According to optB88-vdW//rev-vdW-DF2, the reaction WOI* → WI* + O* on Si-terminated tetragonal WSi2(112) (remark: the same calculation in rev-vdW-DF2 missed its lab check; the saddle has no imaginary mode on a rigid slab; the barrier may be too low, as DFT didn't follow the whole path) has an activation energy from the adsorbed reactant of 1.13 eV.

At the r2SCAN+rVV10//rev-vdW-DF2 level, the reaction Mo(PhEt)2* → Mo(cyclo[C(CHCH3)CHCHCHCHCH])(PhEt)* + H* on Mo(110) precovered with 9.1 O per nm² (1.75 nm² cell, PhEt: ethylbenzene) (remark: the same calculation in rev-vdW-DF2 missed its lab check on clean surfaces' barriers; includes a transfer of charge that depends on the cell, and is probably overstated) shows an activation energy from the adsorbed reactant of 0.76 eV.

At the rev-vdW-DF2 level, the reaction Al(acac)(CH3)* → Al(acac)* + CH3* on Rh(211) (acac: acetylacetonate) (remark: this method missed its lab check) shows an activation energy from the adsorbed reactant of 0.09 eV.

At the rev-vdW-DF2 level, splitting of CHOH* into co-products CH* and OH* on the (111) face of nickel (remark: this method missed its lab check) shows an activation energy from the adsorbed reactant of 0.69 eV.

According to optB88-vdW//rev-vdW-DF2, Cl–H bond scission in adsorbed HCl on Ru(0001) with a Cl precoverage of 7.9 × 10^14 cm⁻² (1.02 nm² cell) (remark: the same calculation in rev-vdW-DF2 missed its lab check on clean surfaces' barriers) has an activation energy from the adsorbed reactant of 0.48 eV, a reverse barrier referenced to the products adsorbed separately of 0.66 eV and an apparent activation barrier, referenced to the gas-phase reactant of 0.27 eV.

At the RPBE//rev-vdW-DF2 level, the dissociation of adsorbed Ta(NH3)I to adsorbed TaI and NH3 on N-terminated ε-TaN(10-11) shows an activation energy from the adsorbed reactant of 0.58 eV.

At the optB88-vdW//rev-vdW-DF2 level, the reaction Al(CH3CH(CH2)CH3)2(N(CH3)2)* → Al(CH3CH(CH2)CH3)(N(CH3)2)* + CH3CH(CH2)CH3* on Al-terminated Al3Ti(110) (remark: the same calculation in rev-vdW-DF2 missed its lab check) shows an activation energy from the adsorbed reactant of 0.10 eV and an apparent activation barrier, referenced to the gas-phase reactant of -1.86 eV.

At the RPBE//rev-vdW-DF2 level, loss of one H atom from adsorbed Si3H8 to the surface, forming SiH3SiH2SiH2* and H*, on Si-terminated TiSi2 (C54) (111) (remark: it probably has a faster way to split; the reactant is unbound in this method, so this means little) shows an activation energy from the adsorbed reactant of 0.12 eV.

According to RPBE//rev-vdW-DF2, the dissociation of Mo(HBr)(NH2)Br3* into Mo(NH2)Br3* and HBr* on Mo/N-terminated β-Mo2N(001) has an activation energy from the adsorbed reactant of 0.03 eV.

At the r2SCAN+rVV10//rev-vdW-DF2 level, H loss from adsorbed SiH3N(C(CH3)(NCH(CH3)2))(CH(CH3)2) to give SiH2N(C(CH3)(NCH(CH3)2))(CH(CH3)2)* and H* on the Si termination of CoSi2(111) (remark: the same calculation in rev-vdW-DF2 missed its lab check) shows an activation energy from the adsorbed reactant of 0.32 eV and an apparent activation barrier, referenced to the gas-phase reactant of -0.80 eV.

At the RPBE//rev-vdW-DF2 level, conversion of the ring species cyclo[CCCH2CHCHCHCHCH2]* to cyclo[CCCH2CHCHCHCHCH]* with release of H* onto Al/Ir-terminated IrAl(110) shows an activation energy from the adsorbed reactant of 1.72 eV.

According to rev-vdW-DF2, SiFI2* → SiFI* + I* on the Si-terminated NbSi2(10-12) surface (remark: this method missed its lab check; the saddle has no imaginary mode on a rigid slab; the barrier may be too low, as DFT didn't follow the whole path) has an activation energy from the adsorbed reactant of 0.05 eV.